First-principles data

Within DFT-r2SCAN, tungsten tetraboride (Immm) is found to have an electronic density of states near the Fermi level (within about 0.4 eV) of 0.088 states/eV per atom, a Hill shear modulus of 262.2 GPa, a Young's modulus (Voigt–Reuss–Hill average) of 609.3 GPa, a ν<sub>H</sub> of 0.162, a longitudinal sound speed in the polycrystalline material of 8.576 km/s and a S-wave velocity of the polycrystalline material of 5.447 km/s.
VSnS2Se2 (Pm) was studied in r2SCAN+D3(BJ), where its mean interlayer d-spacing equals 5.853 Å.
F<sub>i</sub> (q = 0) in CuFr<sub>2</sub>F<sub>6</sub> (Fm-3m) (simulation box of 36 atoms) was studied in DFT-PBEsol, where its degree of spin polarisation around E<sub>F</sub> equals 77.32 %, its total spin moment m<sub>s</sub> of the cell equals 3 μ_B and its maximum local spin moment equals 0.478 μ_B.
A (110) slab of NiCo<sub>2</sub>Fe (P4mm) (3.5-Å-thick slab) was studied in PBEsol+SOC, where its work function φ equals 4.78 eV.
Within DFT-HSE06, F<sub>O</sub> in Zr<sub>4</sub>C<sub>3</sub>O (Cmmm) (substituted fraction x = 1/4) is found to have an electronic density of states near the Fermi level (within about 0.4 eV) of 0.208 states/eV per atom.
Within DFT-PBEsol, a (100) slab of Ga<sub>3</sub>V<sub>4</sub>Ta (Immm) (8.5-Å-thick slab) is found to have a work function φ of 4.06 eV.
A (101) slab of NiTi<sub>4</sub>Ge<sub>3</sub> (I4/mcm) (11.0-Å-thick slab) was studied in DFT-HSE06, where its electronic density of states near the Fermi level (within about 0.2 eV) equals 0.374 states/eV per atom, its degree of spin polarisation around E<sub>F</sub> equals 6.33 % and its maximum local spin moment equals 1.182 μ_B.
PbSn<sub>5</sub>Se<sub>8</sub> (C2/m) was studied in DFT (LDA) (remark: doubtful: it includes the strain energy of another functional's geometry), where its E<sub>form</sub> equals -0.30 eV/atom.
A (100) slab of Cs<sub>2</sub>GeCl<sub>5</sub>Br (I4mm) (7.3-Å-thick slab) was studied in DFT-HSE06, where its average nearest-neighbor distance ⟨d<sub>NN</sub>⟩ equals 2.605 Å, its height difference between the highest and lowest nuclei in the film equals 6.810 Å and its closest atom–atom distance equals 2.275 Å.
V<sub>Al</sub> (q = 0) (next to 6 Al, 3 W and 3 Zr) in Al<sub>2</sub>W<sub>3</sub>Zr<sub>3</sub>C<sub>4</sub> (P3m1) (48-atom simulation cell, with respect to the elemental phases) was studied in DFT-PBEsol, where its defect formation enthalpy ΔH<sub>f</sub> equals 3.31 eV.
Within DFT-r2SCAN, V<sub>Br</sub> (q = 0) in CrKCs<sub>2</sub>Br<sub>6</sub> (Fm-3m) (30-atom simulation cell, with respect to the elemental phases) is found to have a defect formation enthalpy ΔH<sub>f</sub> of 2.10 eV.
BiAuRb<sub>2</sub>Cs<sub>3</sub>Sb (R3m) was studied in DFT-r2SCAN, where its theoretical bandgap energy equals 1.12 eV.